Calculated properties

zinc-blende GaP (F-43m), Mg on Ga's site next to Si on Ga's site | HSE06 | binding energy E_b ((Mg_Ga-Si_Ga) (q = 0) from Mg_Ga (q = -1) + Si_Ga (q = +1), positive means attraction) 0.38 eV
Al2TaTi3 (P-3m1), (0001) surface plane, top layer Al, then Ti and, on the other side, top layer Ti, then Al | r2SCAN | surface energy averaged over both terminations 2.14 J/m2 | directionally averaged mean tensile surface stress f 1.6 N/m
C15 Al2Sc, (111) surface plane, top layer 3 Al, then Sc | r2SCAN | work function φ 4.4 eV
Sn3Y5 (P63/mcm), dilute S dopant | r2SCAN (remark: it replaces Sn; with a chemical potential of -2.31 eV for the replaced atom) | enthalpy of dissolution of the solute from its elemental form -3.15 eV